Computed values

Al$_{3}$BNP$_{3}$(010) (space group Cm), 3.5 Å film
functional: PET-OMAD-S+D3(BJ) (machine-learned potential)
surface energy: 0.8 J/m²